First-principles data

ordered Hf$_{0.5}$Zr$_{1.5}$Pd (No. 99) by r2SCAN → mean atomic volume 19.8 Å³/atom
Ag2CoIrTe4 (P2/m, #10) by r2SCAN → DOS within ~0.4 eV of E$_F$ 0.213 states/eV per atom, formation energy referenced to the R-3m phases of AgIrTe$_2$ and AgCoTe$_2$ 9.879 meV/atom
HfTiNb2Ge2 (Fmm2) by BEEF-vdW → DOS within ~0.4 eV of E$_F$ 0.568 states/eV per atom
Sc$_4$Ir$_2$Rh (0001) surface (No. 166), 14.6 Å film by PBEsol → surface energy per unit area 1.17 J m-2
Zr$_3$Ni$_4$Ge$_2$Si$_2$ (No. 71) by PBEsol → mean atomic volume 14.3 Å³/atom
Ti$_2$NbCo$_2$Al$_3$ (No. 25), neutral antisite niobium on the aluminum sublattice (NbAl) (next to 4 Al, 2 Nb and 6 Ti), 32-atom cell, from the pure elements by PET-OMat-S (machine-learned potential) → ΔE$_f$ 0.61 eV
MoSi2-type Cr$_2$Al, silicon-for-chromium substitution (SiCr), 1 in 18 by SCAN+rVV10 → DOS within ~0.4 eV of E$_F$ 0.696 states/eV per atom
chalcopyrite zinc silicon arsenide (No. 122), tin-for-silicon substitution (SnSi), 1 in 8 by r2SCAN → unit cell dimension a 5.643 Å, lattice parameter c 11.03 Å, average of the 4 shortest interatomic distances from the doping site 2.577 Å, ΔV/V (per-atom volumes) 2.124 %
Zr$_6$Bi$_2$SbO$_6$ (No. 69) by r2SCAN → heat of formation -2.45 eV/atom
BaSn2O3 (Cmcm) by HSE06 → unit cell dimension a 6.290 Å, b-axis length 9.756 Å, lattice parameter c 8.157 Å, volumetric mass density 5.609 g/cm3, avg. NN distance r$_{NN}$ 2.173 Å, average bond length from Ba to its 5 closest atoms 2.735 Å
Rb$_2$AgVSe$_4$ (100) surface (No. 70), 7.4 Å film by HSE06 (remark: doubtful) → valence band maximum below the vacuum level 3.86 eV
Ga$_2$GeS (110) surface (No. 122), 11.9 Å film by OFR2 → EA 3.90 eV